Formula	Case	Method	Remark	Result
bare Ru(0001)	bis(cyclopentadienyl)dimethylhafnium adsorbed on a full inhibitor layer of trimethoxy(propyl)silane (bound by Si(nPr)(OMe)3 → SiC6H15O3* + ½ H2; 1.9 per nm²), 1.57 nm² cell	transition-state theory on rev-vdW-DF2//r2SCAN+rVV10	not checked against measurements; with estimated vibrations	decadic logarithm of the molecular desorption rate constant in s⁻¹ at 150 °C 12.3
a-HfO2 with an OH site density of 6.7 sites/nm²	reaction CoCp(CO)2 → Co(CO)2* + C5H5* (CoCp(CO)2 = dicarbonyl(cyclopentadienyl)cobalt), cell footprint 1.19 nm²	r2SCAN+rVV10	not checked against measurements; one patch of a glass that a learned potential made	energy change of reaction from isolated reactants to adsorbed products 0.53 eV
amorphous Ta2O5 with 4.7 OH per nm²	reaction MoCl5 → MoCl4* + Cl* at a full inhibitor layer of butanethiol (bound by BuSH + OH* → C4H9S* + H2O; 3.1 per nm²), less one molecule per cell,, 1.27 nm² cell	r2SCAN+rVV10	not checked against measurements; in the adsorbed product the ligand only bridges to the surface; one patch of a glass that a learned potential made; other bonds change too; the inhibitors move aside, over an unknown barrier; the slab has a lower form	energy change of reaction from isolated reactants to adsorbed products -1.77 eV
native cobalt oxide, modelled as wurtzite CoO(0001) with 5.7 bridging OH/nm²	reaction Ru(tmm)(CO)3 → C7H5O3Ru* + H* (by C-H scission, and then H2O leaves to the gas; Ru(tmm)(CO)3 = tricarbonyl(trimethylenemethane)ruthenium) at a full inhibitor layer of 3-hexyne (bound by hexyne + H* → C6H11*; 2.8 per nm²), less one molecule per cell,, cell footprint 1.40 nm²	HSE06-D3(BJ)//r2SCAN+rVV10	not checked against measurements; from a constrained structure, not a true saddle; the highest top is that of the by-product's leaving; the true top may be higher	apparent activation energy relative to the separated reactants 1.43 eV; ΔE‡ (from the adsorbed state) 2.11 eV; energy of an earlier top, at which the bonds change (relative to the separated reactants) 0.51 eV